{"formula": "orthorhombic KTbCr₂O₈", "sg": "No. 19", "xc": "r2SCAN meta-GGA", "electron density of states mass [m_e]": 16, "effective density of conduction states at 300 K [per cm³]": 1.6e+21, "distance to the next conduction band [eV]": 0.00, "hole mass [m_e]": 20, "hole density of states mass [m_e]": 13, "effective density of valence states at 300 K [per cm³]": 1.1e+21}
{"formula": "Y2RhSbO7", "sg": "Imma", "xc": "r2SCAN meta-GGA", "electron density of states mass [m_e]": 0.84, "effective density of conduction states at 300 K [per cm³]": 1.9e+19, "distance to the next conduction band [eV]": 0.32, "hole mass [m_e]": 1.7, "hole density of states mass [m_e]": 1.7, "effective density of valence states at 300 K [per cm³]": 5.7e+19}
{"formula": "rhombohedral KPrS₂", "sg": "No. 166", "xc": "r2SCAN+rVV10", "electron density of states mass [m_e]": 1.4, "effective density of conduction states at 300 K [per cm³]": 4.1e+19, "distance to the next conduction band [eV]": 2.44, "hole mass [m_e]": 0.96, "hole density of states mass [m_e]": 1.8, "effective density of valence states at 300 K [per cm³]": 5.9e+19}
{"formula": "triclinic KGaTe₃", "sg": "No. 1", "xc": "r2SCAN+rVV10", "electron density of states mass [m_e]": 3.2, "effective density of conduction states at 300 K [per cm³]": 1.4e+20, "distance to the next conduction band [eV]": 0.39, "hole mass [m_e]": 2.1, "hole density of states mass [m_e]": 3.8, "effective density of valence states at 300 K [per cm³]": 1.8e+20}
{"formula": "K2Ni3F8", "sg": "C2/m", "xc": "r2SCAN+U", "electron density of states mass [m_e]": 11, "effective density of conduction states at 300 K [per cm³]": 8.8e+20, "distance to the next conduction band of its spin [eV]": 0.00, "distance to the conduction bottom of the other spin [eV]": 0.33, "hole mass [m_e]": 11, "hole density of states mass [m_e]": 10}
{"formula": "α-thorium tetrachloride", "xc": "r2SCAN+rVV10", "electron density of states mass [m_e]": 25, "effective density of conduction states at 300 K [per cm³]": 3.2e+21, "distance to the next conduction band [eV]": 0.00, "hole mass [m_e]": 0.89, "hole density of states mass [m_e]": 1.1, "effective density of valence states at 300 K [per cm³]": 2.8e+19}
{"formula": "rhombohedral CaSn(H₂PO₂)₆", "sg": "No. 148", "xc": "r2SCAN+rVV10", "electron density of states mass [m_e]": 6.6, "effective density of conduction states at 300 K [per cm³]": 4.2e+20, "distance to the next conduction band [eV]": 1.22, "hole mass [m_e]": 4.6, "hole density of states mass [m_e]": 4.6, "effective density of valence states at 300 K [per cm³]": 2.5e+20}
{"formula": "rhombohedral TcH₆F₁₂", "sg": "No. 148", "xc": "r2SCAN+rVV10", "electron density of states mass [m_e]": 31, "effective density of conduction states at 300 K [per cm³]": 4.4e+21, "distance to the next conduction band of its spin [eV]": 0.00, "distance to the conduction bottom of the other spin [eV]": 0.42, "hole density of states mass [m_e]": 15, "effective density of valence states at 300 K [per cm³]": 1.5e+21}
{"formula": "monoclinic C₁₄H₁₀O₈", "sg": "No. 15", "xc": "r2SCAN+rVV10", "electron density of states mass [m_e]": 11, "effective density of conduction states at 300 K [per cm³]": 9.1e+20, "distance to the next conduction band [eV]": 0.00, "hole mass [m_e]": 2.8, "hole density of states mass [m_e]": 5.6, "effective density of valence states at 300 K [per cm³]": 3.4e+20}
{"formula": "monoclinic Cs₃Ce₂AcTe₆", "sg": "No. 12", "xc": "r2SCAN+rVV10", "electron density of states mass [m_e]": 24, "effective density of conduction states at 300 K [per cm³]": 3e+21, "distance to the next conduction band of its spin [eV]": 0.00, "hole density of states mass [m_e]": 27, "effective density of valence states at 300 K [per cm³]": 3.6e+21, "distance to the next valence band of its spin [eV]": 0.82}
{"formula": "trigonal GaGeAsSe", "sg": "No. 156", "xc": "r2SCAN+rVV10", "electron density of states mass [m_e]": 0.79, "effective density of conduction states at 300 K [per cm³]": 1.8e+19, "distance to the next conduction band [eV]": 0.76, "hole mass [m_e]": 0.29, "hole density of states mass [m_e]": 0.77, "effective density of valence states at 300 K [per cm³]": 1.7e+19}
{"formula": "tetragonal HgCdS₂", "sg": "No. 115", "xc": "r2SCAN+rVV10", "electron density of states mass [m_e]": 0.081, "effective density of conduction states at 300 K [per cm³]": 5.8e+17, "distance to the next conduction band [eV]": 3.04, "hole mass [m_e]": 0.78, "hole density of states mass [m_e]": 1.8, "effective density of valence states at 300 K [per cm³]": 5.9e+19}
{"formula": "rhombohedral K₄LaTb₃Se₈", "sg": "No. 166", "xc": "r2SCAN+rVV10", "electron density of states mass [m_e]": 1.1, "effective density of conduction states at 300 K [per cm³]": 2.8e+19, "distance to the next conduction band [eV]": 0.00, "hole mass [m_e]": 0.78, "hole density of states mass [m_e]": 1.5, "effective density of valence states at 300 K [per cm³]": 4.6e+19}
{"formula": "henmilite (Ca₂Cu[B(OH)₄]₂(OH)₄)", "xc": "r2SCAN meta-GGA", "electron density of states mass [m_e]": 22, "effective density of conduction states at 300 K [per cm³]": 2.6e+21, "distance to the next conduction band of its spin [eV]": 1.87, "hole density of states mass [m_e]": 20, "effective density of valence states at 300 K [per cm³]": 2.2e+21, "distance to the next valence band of its spin [eV]": 0.88}
{"formula": "triclinic BaMgZn₂F₈", "sg": "No. 2", "xc": "r2SCAN meta-GGA", "electron density of states mass [m_e]": 0.56, "effective density of conduction states at 300 K [per cm³]": 1e+19, "distance to the next conduction band [eV]": 1.88, "hole mass [m_e]": 3.9, "hole density of states mass [m_e]": 6.1, "effective density of valence states at 300 K [per cm³]": 3.8e+20}
{"formula": "Ba2ZnAsN", "sg": "P21/m", "xc": "r2SCAN+rVV10", "electron density of states mass [m_e]": 2.3, "effective density of conduction states at 300 K [per cm³]": 8.6e+19, "distance to the next conduction band [eV]": 0.00, "hole mass [m_e]": 0.34, "hole density of states mass [m_e]": 1.5, "effective density of valence states at 300 K [per cm³]": 4.8e+19}